First-principles data

Calculations on CdPb3SSe3 in Amm2 (Amm2 order) with PBEsol yield a cell volume per atom of 26 A^3/atom.
With rMS-RPBEl, we obtain for InMn2W in P4/mmm a mean density of states in a window of roughly ±0.2 eV centred on EF of 0.650 states/eV per atom, a mean Fermi speed of 2.967 10⁵ m/s, a spin polarization near the Fermi level of 15.42 % and a largest on-site spin moment of 3.070 μ_B.